Computed values

Compound  Functional  Reaction barrier measured from the adsorbed reactant [eV]
CCHCHCHCO* dissociation to CCHCHCHC* + O* at the (100) surface of rhodium  RPBE//rev-vdW-DF2  0.81